Computed values

According to r2SCAN+U+rVV10, K3MoCl6 (P21/c) has a density of 2.62 g/cm³ and an energy above competing phases of -41 meV/atom. According to r2SCAN meta-GGA, SrCaO2 (I41/amd) has a density of 4.27 g/cm³, an energy above competing phases of 35 meV/atom and a cohesive energy of 5.45 eV/atom. According to r2SCAN meta-GGA, AuTa11N12 (R32) has a density of 14.91 g/cm³, an energy above competing phases of 202 meV/atom, a cohesive energy of 7.27 eV/atom and a states at Fermi level of 0.07 per eV per atom. When FeB (orthorhombic, Pnma) is measured, the density is 6.73 g/cm³. According to r2SCAN meta-GGA, orthorhombic FeB (Cmcm, No. 63) has a density of 6.87 g/cm³, an energy above competing phases of -51 meV/atom, a cohesive energy of 5.69 eV/atom and a states at Fermi level of 0.46 per eV per atom. According to r2SCAN meta-GGA, trigonal Zr<sub>2</sub>C (P-3m1, No. 164) (nonmagnetic calculation) has a density of 6.16 g/cm³, a cohesive energy of 7.02 eV/atom and a states at Fermi level of 0.497 per eV per atom. At the r2SCAN+rVV10 level, triclinic Cs<sub>2</sub>Sr<sub>3</sub>Cl<sub>8</sub> (P-1, No. 2) (nonmagnetic calculation) shows a density of 2.87 g/cm³ and a cohesive energy of 4.06 eV/atom. At the r2SCAN+rVV10 level, tetragonal ordered Hg<sub>0.8</sub>Cd<sub>0.2</sub>Se (I-4m2, No. 119) shows a density of 7.52 g/cm³, an energy above competing phases of 21 meV/atom and a cohesive energy of 2.09 eV/atom. At the r2SCAN meta-GGA level, Mn5As4 (Cmc21) shows a density of 6.12 g/cm³, an energy above competing phases of 22 meV/atom, a cohesive energy of 3.48 eV/atom and a states at Fermi level of 0.35 per eV per atom.